Within r2SCAN, Sc5O7(311) surface (#12) is found to have a surface energy γ of 1.06 J/m2. The (30-31) surface of KPt3Ga2 (P6/mmm) was studied in r2SCAN, where its surface energy γ equals 1.11 J/m2. Sc5Te3(11-20) surface (#193) was studied in r2SCAN+rVV10, where its surface energy γ equals 0.88 J/m2. Within r2SCAN, the (111) surface of CoIr (I41/amd) is found to have a surface energy γ of 2.47 J/m2. Within RPBE, In5Sn2Bi5(101) surface (#12) is found to have a surface energy γ of 0.18 J/m2. Ba8Sr7MgTi16O48(001) surface (#139) was studied in r2SCAN (remark: perhaps lowered by a distortion), where its surface energy γ equals 1.20 J/m2. TlBi4Cu3W8O32(1-10) surface (#2) was studied in r2SCAN, where its surface energy γ equals 0.40 J/m2. RbAlTe2(211) surface (#140) was studied in r2SCAN+rVV10, where its surface energy γ equals 0.35 J/m2. Within r2SCAN+rVV10, In15BSb16(021) surface (#8) is found to have a surface energy γ of 0.50 J/m2. The (001) surface of NiZr2N2 (I4/mmm) (no spin) was studied in r2SCAN, where its surface energy γ equals 1.49 J/m2. Within r2SCAN, Mg2Ag6Ga3(11-1) surface (#2) is found to have a surface energy γ of 0.82 J/m2. Within r2SCAN, YTh3N(111) surface (#221) is found to have a surface energy γ of 1.09 J/m2.